crystal, symmetry, method, energy of formation [eV per atom], measured
fluorite-type SnO2, -, HSE, -1.4, "SnO2 (rutile, P42/mnm): formation enthalpy -138.8 kcal/mol"
MgZnSeS, P1, PET-MAD-S 1.6 (machine-learned potential), -1.2, -
Cu2In2Sn, P-3m1, PET-MAD-S 1.6 (machine-learned potential), 0.1, -
CuSiP2, I-42d, LDA, -0.2, -